intermetallic Ti₆PdAu (space group Pm3̄, #200), V_{Ti}×, 32 atoms/cell by r2SCAN -> average outward breathing displacement of the defect's nearest neighbours -0.023 Å, largest host-atom relaxation distance 0.351 Å
SnNb2MoS8 (space group P3m1), neutral S vacancy (site 7 of 8), 36-atom cell by r²SCAN+rVV10 -> average outward breathing displacement of the defect's nearest neighbours 0.339 Å, largest host-atom relaxation distance 1.511 Å
CuIrS2 (space group P21/m), neutral Ir-on-S antisite (site 2 of 2), 32-atom cell by PBEsol -> average outward breathing displacement of the defect's nearest neighbours 0.075 Å, largest host-atom relaxation distance 0.241 Å
intermetallic MnFeGa₁₂ (space group Amm2, #38), V_{Ga}× (next to 2 Fe and 9 Ga), 28 atoms/cell by r2SCAN -> average outward breathing displacement of the defect's nearest neighbours -0.096 Å, largest host-atom relaxation distance 0.240 Å
intermetallic PtCu₂Al (space group P4/mmm, #123), Al_{Pt}×, 32 atoms/cell by r2SCAN -> average outward breathing displacement of the defect's nearest neighbours -0.011 Å, largest host-atom relaxation distance 0.078 Å
Si₃C₂Ge (space group Pmn2₁, #31), Si_{Ge}×, 24 atoms/cell by r2SCAN -> average outward breathing displacement of the defect's nearest neighbours -0.040 Å, largest host-atom relaxation distance 0.043 Å
vanadium tungsten selenide VW₃Se₈ (space group Pmm2, #25), Vac_{W}× (site 1 of 3), 24 atoms/cell by r²SCAN+D3(BJ) -> average outward breathing displacement of the defect's nearest neighbours 0.031 Å, largest host-atom relaxation distance 0.141 Å
intermetallic Be₁₂Ti (space group C2/m, #12), Ti_{Be}× (12-fold site), 26 atoms/cell by r2SCAN -> average outward breathing displacement of the defect's nearest neighbours 0.200 Å, largest host-atom relaxation distance 0.808 Å